DFT results

Within r2SCAN+rVV10, rhombohedral Cu₂MgSiTe₄ in R3̄m is found to have a formation energy of -0.16 eV/atom.
Within r²SCAN, orthorhombic FeNiSi in Pnma, no. 62 is found to have a formation energy of -0.27 eV/atom.